Simulation summary

orthorhombic Be2Cd3STe4 (space group Imm2) by optB86b-vdW (remark: doubtful: it includes the strain energy of another functional's geometry) → E_mix (ref. Be5STe4 and Cd5STe4, both Imm2) 15.07 meV/atom
tetradymite-type Sb2SeTe2 by vdW-DF3-opt2 → lowest zone-center optical phonon frequency (negative if imaginary) 44.93 cm^-1